Compound & Symmetry & Case & Functional & Remark & Surface energy per unit area [J/m²] \\
\hline
Ga$_4$BP$_5$(11$\bar{2}$0) & R3m, #160 & slab thickness = 3.7 Å & r2SCAN & - & 0.6 \\
Co$_4$PtNi$_4$(110) & I4/mmm, #139 & slab thickness = 10.6 Å & PET-OMat-S (machine-learned potential) & - & 2.7 \\
MgMo4Ir5 & P4/mmm & (110) surface, 5.9 Å film & r2SCAN & - & 3.1 \\
Ba2TmCu3O6 (101) & P4/mmm & film thickness 7.3 Å & PBEsol & - & 0.9 \\
ZrNbMn2 & P4/mmm & (110) surface, 4.3 Å film & MACE-MPA-0 (machine-learned potential) & - & 1.8 \\
SrCu2Si2 & I4/mmm & (100) surface, 6.2 Å film & PET-OMat-S (machine-learned potential) & - & 1.0 \\
Sc$_3$SeS$_2$(001) & Immm, #71 & slab thickness = 5.6 Å & r²SCAN+SOC & - & 1.2 \\
KHBr$_2$(100) & I4/mcm, #140 & slab thickness = 14.5 Å & SCAN & doubtful: it includes the strain energy of another functional's geometry & 0.1 \\
DyAgTe$_2$(001) & P$\bar{4}$2$_1$m, #113 & slab thickness = 4.7 Å & r2SCAN & doubtful: the cell isn't fully relaxed & 0.3 \\
Mg2Pd & I4/mcm & (101) surface, 10.5 Å film & r2SCAN & - & 1.1 \\
NaAg4Cl5 & I4/mmm & (100) surface, 5.8 Å film & vdW-DF-cx & doubtful: it includes the strain energy of another functional's geometry & 0.6 \\
ThTlTe2Br & P21/m & (010) surface, 4.4 Å film & r2SCAN & - & 0.3 \\
Cu$_2$Ge$_3$O$_8$(110) & C2/m, #12 & slab thickness = 9.7 Å & SevenNet-l3i5 (machine-learned potential) & not the ground state & 0.8 \\
Ir$_6$Al$_2$B(111) & Fm$\bar{3}$m, #225 & slab thickness = 9.1 Å & rMS-RPBEl & doubtful: it includes the strain energy of another functional's geometry & 2.4 \\
Pt$_5$Cu$_2$Ga(100) & Pbam, #55 & slab thickness = 8.1 Å & BEEF-vdW & doubtful: it includes the strain energy of another functional's geometry & 1.8 \\
hexagonal zirconium monoxide(10$\bar{1}$1) & - & slab thickness = 10.4 Å & LDA & doubtful: it includes the strain energy of another functional's geometry & 1.9 \\
Y$_2$Pd$_2$Au(100) & P4/mbm, #127 & slab thickness = 7.4 Å & LDA & doubtful: it includes the strain energy of another functional's geometry & 1.5 \\
NiAs-type CoS & P63/mmc & (10-10) surface, 5.7 Å film & HSE06 & doubtful: it includes the strain energy of another functional's geometry & 0.7 \\
Ca2VIr3 & P63/mmc & (10-10) surface, 9.5 Å film & PET-OMAD-S (machine-learned potential) & - & 1.5 \\
Hg$_2$Zn$_3$Se$_4$Te(010) & R3m, #160 & slab thickness = 8.4 Å & MS-B86bl & doubtful: it includes the strain energy of another functional's geometry & 0.1 \\
K$_2$MgH$_4$(001) & I4/mmm, #139 & slab thickness = 6.7 Å & SevenNet-0 (machine-learned potential) & - & 0.1 \\
NbPt3Al2 & P4/mmm & (101) surface, 10.9 Å film & HSE06 & doubtful: it includes the strain energy of another functional's geometry & 2.0 \\
Ca$_2$Ag(101) & I4/mcm, #140 & slab thickness = 12.2 Å & PBEsol & - & 0.6 \\
ZrRuCoGa(110) & F$\bar{4}$3m, #216 & slab thickness = 10.8 Å & PBEsol & - & 2.2 \\